| formula | symmetry | case | functional | remark | result |
|---|---|---|---|---|---|
| Mg3CdTe4 | P-43m | Er on Cd's site, an ordered alloy, with the pure elements as reservoirs | HSE06 hybrid DFT | the guest's 4f shell is frozen; not checked against measurements | formation energy (EF = Eg/2) -1.50 eV; favoured charge state with the Fermi energy at the middle of the band gap 1 e; formation energy at the VBM for charge state +1 -2.87 eV |
| zincblende GaSb | F-43m | Li_Ga, using elemental reference phases for the atomic chemical potentials | HSE06 hybrid DFT | an unsure finite-size correction; not checked against measurements | formation energy (EF = Eg/2) 0.44 eV; favoured charge state with the Fermi energy at the middle of the band gap -2 e; formation energy at the VBM for charge state -1 1.04 eV; formation energy at the VBM for charge state -2 1.32 eV |
| sphalerite-type CdTe | - | O_i, using elemental reference phases for the atomic chemical potentials | HSE06 hybrid DFT | a lower state may be missing; not checked against measurements | formation energy (EF = Eg/2) 0.24 eV; favoured charge state with the Fermi energy at the middle of the band gap 0.00 e; formation energy at the VBM for charge state 0 0.24 eV; formation energy at the VBM for charge state -2 2.90 eV |
| cubic TiSrO3 | - | Cd_Ti, using elemental reference phases for the atomic chemical potentials | HSE06 hybrid DFT | a hybrid suits this metal reservoir poorly; not checked against measurements | formation energy (EF = Eg/2) 8.85 eV; favoured charge state with the Fermi energy at the middle of the band gap -2 e; formation energy at the VBM for charge state +1 10.21 eV; formation energy at the VBM for charge state 0 10.55 eV; formation energy at the VBM for charge state -2 12.18 eV |
| Si2CN4 | Aea2 | Ru_C, using elemental reference phases for the atomic chemical potentials | HSE06 hybrid DFT | a hybrid suits this metal reservoir poorly; not checked against measurements | formation energy (EF = Eg/2) 4.97 eV; favoured charge state with the Fermi energy at the middle of the band gap -1 e; formation energy at the VBM for charge state +2 3.02 eV; formation energy at the VBM for charge state +1 3.06 eV; formation energy at the VBM for charge state 0 5.04 eV; formation energy at the VBM for charge state -1 7.86 eV |
| Al3InAs4 | P-43m | C_In, ordered structure, atoms exchanged with the bulk elements | r2SCAN with HSE06 band edges | not checked against measurements | formation energy (EF = Eg/2) 5.00 eV; favoured charge state with the Fermi energy at the middle of the band gap 1 e |
| Al3InP4 | P-43m | Pt_Al, ordered structure, atoms exchanged with the bulk elements | HSE06 hybrid DFT | a hybrid suits this metal reservoir poorly; not checked against measurements | formation energy (EF = Eg/2) 2.33 eV; favoured charge state with the Fermi energy at the middle of the band gap 0.00 e; formation energy at the VBM for charge state +1 1.66 eV; formation energy at the VBM for charge state 0 2.33 eV; formation energy at the VBM for charge state -1 3.57 eV; formation energy at the VBM for charge state -2 5.53 eV |
| Ge4Se3S | P-1 | Co_Ge, ordered alloy, Wyckoff position 2i, coordination 1 S + 2 Se, d_avg = 2.53 Å, Δμ = 0 relative to the pure elements | HSE06 hybrid DFT | a hybrid suits this metal reservoir poorly; not checked against measurements | formation energy (EF = Eg/2) -0.41 eV; favoured charge state with the Fermi energy at the middle of the band gap 0.00 e; formation energy at the VBM for charge state 0 -0.41 eV; formation energy at the VBM for charge state -1 0.55 eV |
| Al3GaP4 | P-43m | Pd_Al, ordered structure, atoms exchanged with the bulk elements | HSE06 hybrid DFT | a hybrid suits this metal reservoir poorly; not checked against measurements | formation energy (EF = Eg/2) 2.66 eV; favoured charge state with the Fermi energy at the middle of the band gap -1 e; formation energy at the VBM for charge state +1 2.29 eV; formation energy at the VBM for charge state 0 2.75 eV; formation energy at the VBM for charge state -1 3.81 eV; formation energy at the VBM for charge state -2 5.66 eV |
| AlGa3P4 | P-43m | Pd_Ga, ordered structure, atoms exchanged with the bulk elements | rev-vdW-DF2 with HSE06 band edges | not checked against measurements | formation energy (EF = Eg/2) 2.08 eV; favoured charge state with the Fermi energy at the middle of the band gap -1 e |
| Aurivillius-phase Ta2Bi2SrO9 | Cmc21 | Li_i, using elemental reference phases for the atomic chemical potentials | HSE06 hybrid DFT | a lower state may be missing; not checked against measurements | formation energy (EF = Eg/2) -2.00 eV; favoured charge state with the Fermi energy at the middle of the band gap 1 e; formation energy at the VBM for charge state +1 -3.87 eV |
| orthorhombic Sb2Se3 | Pnma | K on Sb's site, on the 4c site with 6 Se neighbours at a mean 2.95 Å, with the pure elements as reservoirs | rev-vdW-DF2 with HSE06 band edges | not checked against measurements | formation energy (EF = Eg/2) -1.25 eV; favoured charge state with the Fermi energy at the middle of the band gap -2 e |